First-principles data

At the PBE0@PBE level, the alpha-cristobalite SiO₂ (001) surface (#92) (8.8-Å-thick slab) shows an electron affinity of 3.66 eV. Experimentally, SiO2 (amorphous) has an electron affinity of 0.9 eV (298 K).

According to DFT-PBEsol, the O_F defect in Cu₂NF (#115) (doped with 12.5% oxygen) has a density of states within about 0.4 eV of the Fermi level of 0.371 states/eV per atom.

At the DFT-PBE level, the Nᵢ (q = 0) defect in B20 CoSi (32-site supercell, μ_Si at the Si-rich limit) (remark: doubtful: it includes the strain energy of another functional's geometry) shows a formation energy of 3.74 eV.

At the DFT-r2SCAN level, Co₄HfZrSi₄ (#123) shows a density of states within about 0.4 eV of the Fermi level of 0.490 states/eV per atom.

At the DFT-PBE level, a neutral Al vacancy (site 4 of 5) in In2GaAl5N8 (P3m1) (48-atom cell) shows a mean outward shift of the defect site's first shell of neighbours of 0.351 Å and a largest shift of a host atom of 0.386 Å.

At the DFT-PBEsol level, the InGaAsSb (112̄0) surface (#156) (6.4-Å-thick slab) shows a calculated band gap of 0.38 eV.

According to PW91, Ta₃TiC₄ (#47) (remark: doubtful) has a density of states within about 0.4 eV of the Fermi level of 0.331 states/eV per atom.

At the DFT-PBE level, the Ni₂InSb (100) surface (#31) (7.7-Å-thick slab) shows a surface energy of 1.14 J/m2.